| Compound | Symmetry | System | Theory | Remark | Principal ⁶⁹Ga hyperfine value (smallest in size) [MHz] | Principal ⁶⁹Ga hyperfine value (middle in size) [MHz] | Principal ⁶⁹Ga hyperfine value (largest in size) [MHz] |
|---|---|---|---|---|---|---|---|
| zinc blende GaAs | - | Zn replacing Ga complexed with an As vacancy, charge +1, spin 1/2, about Cs symmetry, nucleus: Ga with 4 As at 2.45 to 2.47 Å, 4.03 Å from the atom with the most spin, mean of 2 alike | hybrid DFT (HSE06) | this charge is never the stable one; the isotropic part lacks core polarization | 53.0 | 54.1 | 66.8 |
| alpha-GaN | - | Re replacing Ga, charge +1, spin 1/2, about Cs symmetry, nucleus: Ga with 4 N at 1.94 to 1.98 Å, 3.28 Å from the atom with the most spin, mean of 2 alike | hybrid DFT (HSE06) | the isotropic part lacks core polarization | 35.4 | 36.3 | 46.1 |
| monoclinic Ga2O3 | - | Sn replacing Ga complexed with a Ga vacancy, charge 0, spin 1, on the Ga site with 4 O at a mean 1.84 Å and the Ga site with 4 O at a mean 1.84 Å, about C2h symmetry, nucleus: Ga with 4 O at 1.82 to 1.86 Å, 4.28 Å from the atom with the most spin, mean of 2 alike | hybrid DFT (HSE06) | the isotropic part lacks core polarization | -1.84 | -2.17 | -2.30 |
| zinc-blende GaP | F-43m | Te on P's site next to a vacancy of Ga, charge +1, spin 3/2, about C3v symmetry, nucleus: Ga with 3 P at 2.34 to 2.35 Å and 1 Te at 2.68 Å, 4.58 Å from the atom with the most spin, mean of 3 alike | hybrid DFT (HSE06) | the ground state is unsure; the isotropic part lacks core polarization | 1.24 | 1.33 | 8.87 |